Compound, Case, Method, Aluminum–hydrogen bond length in the adsorbate [angstrom]
AlH(acac) adsorbed on Al/Co-terminated CoAl(110), acac: acetylacetonate, rev-vdW-DF2, 2.01